DFT results

r2SCAN, for the best-conducting or the mean polarisation run on Sr2Bi2CuO6 (space group I4/mmm) finished: energy of the lowest plasmon for the best-conducting or the mean polarisation = 1.43 eV
r2SCAN, for the best-conducting or the mean polarisation run on LuOs2Ge2 (space group I4/mmm) (remark: above a zero of ε1 at 2.13 eV that is too damped to count) finished: energy of the lowest plasmon for the best-conducting or the mean polarisation = 20.36 eV
PBEsol, for the best-conducting or the mean polarisation run on ScTiB2Cl2 (space group P3m1), wavelength: 633, thickness: 10 finished: energy of the lowest plasmon for the best-conducting or the mean polarisation = 21.32 eV, photon energy at which transitions between bands give an ε2 of 1 for the best-conducting or the mean polarisation = 0.56 eV
r2SCAN, for the best-conducting or the mean polarisation run on LiPdSb (space group F-43m) (remark: above a zero of ε1 at 3.33 eV that is too damped to count) finished: energy of the lowest plasmon for the best-conducting or the mean polarisation = 14.85 eV
r2SCAN, for the best-conducting or the mean polarisation run on L21 ScAu2In (remark: above a zero of ε1 at 3.78 eV that is too damped to count) finished: energy of the lowest plasmon for the best-conducting or the mean polarisation = 11.87 eV
r2SCAN, for the best-conducting or the mean polarisation run on ScMgPt2 (space group Fm-3m) (remark: above a zero of ε1 at 2.88 eV that is too damped to count) finished: energy of the lowest plasmon for the best-conducting or the mean polarisation = 11.66 eV
r2SCAN, for the best-conducting or the mean polarisation run on MgCu2Ge (space group Fm-3m) (remark: above a zero of ε1 at 1.05 eV that is too damped to count) finished: energy of the lowest plasmon for the best-conducting or the mean polarisation = 15.88 eV
r2SCAN, for the best-conducting or the mean polarisation run on pyrite-type SiP2 (space group Pa-3) finished: energy of the lowest plasmon for the best-conducting or the mean polarisation = 0.64 eV
r2SCAN, for the best-conducting or the mean polarisation run on CaNi2Si2 (space group I4/mmm) finished: energy of the lowest plasmon for the best-conducting or the mean polarisation = 16.74 eV
r2SCAN, for the best-conducting or the mean polarisation run on Mg8SiTe (space group P4mm) finished: energy of the lowest plasmon for the best-conducting or the mean polarisation = 13.20 eV
r2SCAN, for the best-conducting or the mean polarisation run on PtZnSi (space group Pnma) finished: energy of the lowest plasmon for the best-conducting or the mean polarisation = 19.24 eV
r2SCAN, for the best-conducting or the mean polarisation run on LiLu2Ir (space group Fm-3m) (remark: above a zero of ε1 at 1.89 eV that is too damped to count) finished: energy of the lowest plasmon for the best-conducting or the mean polarisation = 11.80 eV
r2SCAN, for the best-conducting or the mean polarisation run on B2 CaCd (space group Pm-3m) finished: energy of the lowest plasmon for the best-conducting or the mean polarisation = 8.65 eV
r2SCAN, for the best-conducting or the mean polarisation run on KPtGe (space group Pnma) finished: energy of the lowest plasmon for the best-conducting or the mean polarisation = 12.12 eV
r2SCAN, for the best-conducting or the mean polarisation run on Ni2GaAl2Ge (space group P-4m2) finished: energy of the lowest plasmon for the best-conducting or the mean polarisation = 16.88 eV
r2SCAN, for the best-conducting or the mean polarisation run on Sr2TiNbO5S (space group P4mm) finished: energy of the lowest plasmon for the best-conducting or the mean polarisation = 1.49 eV